Compound  Space group  System  Method  Remark  net magnetic moment μ [μB per atom]
Ni  Fm3̄m  (110)-oriented surface, 12.2-Å-thick slab  GGA-PBEsol  -  0.65
Mn₂VB₄  P1  -  GGA-PBEsol  -  0.31
Fe₂Rh₂Pt₅  Fmmm  (010)-oriented surface, 11.4-Å-thick slab  BEEF-vdW  -  1.02
Rh₂CoAl₃  P4/mmm  (101)-oriented surface, 11.1-Å-thick slab  vdW-DF2  -  0.00
Cr3Ni3C2N2  Cm  -  DFT-LDA  -  0.00
Sr₂Cu₂CoO₂Se₂  I4/mmm  (100)-oriented surface, 3.9-Å-thick slab  GGA-PBEsol  -  0.29
IrCoCuAl  -  (110) film, about 8 Å thick, with Ga for the outermost Al  HSE06 hybrid DFT  -  0.48
Co2Ni2Cu  P-3m1  (10-10) surface, 6.4 Å film  HSE06 hybrid DFT  -  1.15
VFe4S4  I4/m  -  GGA-PBEsol  -  0.39
PdNi5  P-6m2  (11-20) surface, 3.8 Å film  r2SCAN meta-GGA  -  0.75
NpSeO5  P21/m  -  PBEsol+SOC  -  0.11
VSnS₄  P2₁/c  (001)-oriented surface, 12.4-Å-thick slab  vdW-DF-cx  -  0.16
Fe₁₂CoNiPt₂  I4/mmm  -  SCAN  -  2.39
NdCoAsO  P4/nmm  (101)-oriented surface, 3.5-Å-thick slab  GGA-PBEsol  doubtful: the run may have ended in a false, metastable or unconverged electronic or spin state  0.72
Y₆MnSn₂  P6̄2m  (101̄0)-oriented surface, 7.0-Å-thick slab  r2SCAN meta-GGA  -  0.02
Li2NiO2  P-3m1  (0001) surface, 4.9 Å film  HSE12s  -  0.40
Pt₃Ni₄  Immm  (010)-oriented surface, 8.9-Å-thick slab  GGA-PBEsol  -  0.59
FeB₂  -  thin film exposing the (101̄0) face, roughly 10 Å in thickness, outermost Fe sites occupied by Mn  DFT-LDA  -  0.03
Co₂PdAl₃  P4/mmm  (110)-oriented surface, 4.0-Å-thick slab  GGA-PBEsol  -  0.29
ZrMnP  Pnma  (010)-oriented surface, 5.4-Å-thick slab  HSE06 hybrid DFT  -  1.04
Fe₄ZnGa  C2/m  (010)-oriented surface, 4.0-Å-thick slab  r2SCAN meta-GGA  -  1.85
MnAuAg  I4mm  (110)-oriented surface, 11.7-Å-thick slab  GGA-PBEsol  -  1.38
CrOCl  Pmmn  two-dimensional (2D) nanosheet, layer count 2  r2SCAN meta-GGA  -  1.00
FeCoNi3  Cmcm  -  BEEF-vdW  -  1.25
YVGe  P4/nmm  (100) surface, 9.6 Å film  r²SCAN+D3(BJ)  doubtful  0.17
Co8Pt3  C2/m  -  GGA-PBEsol  -  1.34
GdPd₂SiGe  Cmcm  -  GGA-PBEsol  -  1.41
RuCoNi₂  R3̄m  (101̄0)-oriented surface, 5.1-Å-thick slab  optPBE-vdW  -  0.73
Hf₂MoO₆  C2/m  -  HSE06 hybrid DFT  -  0.22
Hf₃VS₄Se₄  Pm  -  BEEF-vdW  -  0.09
Y₂Fe₃Al  P6₃/mmc  -  PBEsol+SOC  -  0.77
FeRuRh₈Ni₂  Cm  -  MS-PBEl  -  0.56